DFT results

We ran r2SCAN on La2ScZnO [P4/mmm] and found that its principal EFG component V_zz at the La site is -4.10 ×10²¹ V/m², its asymmetry parameter η of the La EFG tensor is 0.31, its magnitude of C_Q(La) is 20.4 MHz, its highest-frequency La NQR line is 4.34 MHz, its principal EFG component V_zz at the Sc site is -9.77 ×10²¹ V/m² and its asymmetry parameter η of the Sc EFG tensor is 0.00.

When Fe7Co [P2/m] is calculated with r2SCAN, the Fe 3d electron count per atom (filled states) is 6.8, the centre of gravity of the occupied Fe 3d states with respect to the Fermi energy is -2.34 eV, the Co 3d electron count per atom (filled states) is 7.7 and the centre of gravity of the occupied Co 3d states with respect to the Fermi energy is -2.66 eV.

We ran r2SCAN+U+rVV10 on CsWCl6 [R-3] and found that its separation of the two highest valence bands in the VBM spin channel is 0.89 eV.

When NiPt3Ag2 [P-3m1] is calculated with r2SCAN, the slope of ln(magnetic moment) vs. ln(volume) is 0.55 and the bulk modulus B is 186 GPa.

When D019 Ti3Ga [P63/mmc] is calculated with r2SCAN, the Re ε_r at 633 nm wavelength is 4.0 and the imaginary permittivity ε″ at 633 nm is 24.

When Tl3Zn2NiF9 [P-3m1] is calculated with r2SCAN+U, the separation of the two highest valence bands in the VBM spin channel is 0.00 eV.

We ran r2SCAN on SrCoC [P21/c] and found that its absorptance averaged over the solar spectrum in the opaque limit is 54 %, its T_vis of a 10 nm film is 34 %, its width of the hyperbolic frequency range is 0.00 eV and its mean imaginary part of the interband dielectric function from 800 to 2500 nm is 24.

We ran r2SCAN on ScTi2NiIr2Al3 [Amm2] and found that its plasma frequency is 2.31 eV, its root-mean-square Fermi velocity is 2.22 ×10⁵ m/s, its ρλ is 22.0 ×10⁻¹⁶ Ω m², its ω_p,min is 1.70 eV, its plasma frequency along the direction where it is highest is 2.81 eV and its ρλ along the most favorable axis is 16.3 ×10⁻¹⁶ Ω m².